According to SOGGA, BaMgSbH [P4/nmm] has a volume of 24 Å³ per atom.
According to r2SCAN, MnAsTe2 [No. 164] (3/3 superlattice) has a magnetic moment of 1.1 μB per atom.
According to r2SCAN, platinum indium gallium silicide (Pt2InGaSi2) [No. 11] (2/2 superlattice) has a volume of 18 Å³ per atom.
According to AM05, φ-AgIn2 [No. 140] has a density of states within about 0.4 eV of the Fermi level of 0.388 states/eV per atom.
At the EAM (force field) level, Ni4Au intermetallic [No. 71] shows a bulk modulus of 145 GPa.
At the r²SCAN+D3(BJ) level, a 2D sheet of NbSeTe (bilayer, 180° twist, Se on top of Nb) shows a density of states within about 0.2 eV of the Fermi level of 0.988 states/eV per atom and a binding energy of the two layers of 0.431 J/m².
At the HSE06 level, WPt2Co intermetallic [No. 40] shows a density of states within about 0.4 eV of the Fermi level of 0.455 states/eV per atom, a spin polarisation near the Fermi level of 14.74 % and a largest spin moment on one atom of 2.171 μB.
At the r2SCAN level, vanadium cobalt nickel silicide (V2CoNiSi2) [No. 164] (2/2 superlattice) shows a volume of 12 Å³ per atom.
According to r2SCAN, CaPd2GeSi [No. 107] has a formation energy of -0.8 eV per atom.
According to PET-MAD-S 1.6 (machine-learned potential), zirconium silicide (Zr2Si) [No. 129] has an elastic constant C44 of 62.28 GPa, a Poisson's ratio (Hill average) of 0.309, a longitudinal speed of sound in a polycrystal of 5.438 km/s, a transverse speed of sound in a polycrystal of 2.858 km/s and an elastic Debye temperature of 351.6 K.
At the PET-OMat-S (machine-learned potential) level, VWC2 [Imm2] shows a formation energy of -0.2 eV per atom.
According to HSE06, hafnium niobium silicide (HfNbSi) [No. 46] has a calculated band gap of 0.0 eV.
At the MACE-MPA-0 (machine-learned potential) level, WV4Al [F-43m] shows a volume of 14 Å³ per atom.
At the r2SCAN level, Gd2VAsO8 [No. 51] (2/2 superlattice) shows a formation energy of -2.9 eV per atom.
At the PBEsol+SOC level, a 2D sheet of manganese gallium selenide (Mn2Ga2Se5) (remark: not the ground state) shows a density of states within about 0.2 eV of the Fermi level of 0.238 states/eV per atom, a largest spin moment on one atom of 4.184 μB and a largest orbital moment on one atom, in size of 0.018 μB.
According to PET-OMat-S (machine-learned potential), Mn4Al2InGa intermetallic [No. 123] (2/2 superlattice) has a formation energy of -0.1 eV per atom.